DFT results

Formula, Case, Functional, Workfunction [eV]
rocksalt YBi, "(001)-oriented surface, slab thickness = 6.3 Å", DFT-PBE, 3.97